Computed values

amorphous InGaZnO₄ with a surface OH density of 6.9 nm⁻², reaction O-H* + O-TaCl4* → (O)2TaCl3* + HCl (later ligand exchange; following O-H* + TaCl5 → O-TaCl4* + HCl; the grafted Ta is bonded to one O and one OH of the surface), simulation cell of area 1.16 nm²
functional: r2SCAN+rVV10
remark: one patch of a glass that a learned potential made
TS bond length of the new H-Cl bond: 1.41 angstrom
TS bond length of the scissile O-H bond: 1.42 angstrom
TS bond length of the scissile Ta-Cl bond: 3.08 angstrom
lower bound on the imaginary barrier frequency ω‡: 271 cm-1